DFT results

Compound  Space group  System  Theory  Mean electron mass [m_e]
SSe3W2  C2/m  two-dimensional crystal, 2L  optB88-vdW  0.45